Computed values

We ran PBEsol+DMFT on Sc4PdPt2Ga (R-3m) and found that its max. long-lived d moment (PM state) is 0.021 μ_B, its max. instantaneous d moment is 0.738 μ_B and its quasiparticle mass renormalisation is 1.002.
We ran PBEsol+DMFT on Sn3CoNi12 (P4/mmm, #123) and found that its max. long-lived d moment (PM state) is 1.481 μ_B and its max. instantaneous d moment is 1.817 μ_B.
We ran PBEsol+DMFT on NaCrSe2 (R-3m, #166) and found that its max. long-lived d moment (PM state) is 3.202 μ_B and its max. instantaneous d moment is 3.398 μ_B.
We ran PBEsol+DMFT on MnPt2Al (Cmmm) (+3% biaxial strain in the (010) plane, other dimensions held) (remark: not the ground state) and found that its max. long-lived d moment (PM state) is 3.863 μ_B and its max. instantaneous d moment is 3.967 μ_B.